crystal	symmetry	case	method	theoretical band gap [eV]
Zr<sub>2</sub>PbSrO<sub>6</sub>	#121	uniaxially strained by +3% along [100]	GLLB-SC	5.78